Computed values

PBE0-D3(BJ) gives gaseous cyclo[C(CH3)(SiH3)CHCHCHCH] a longest Si-H distance of 1.49 Å.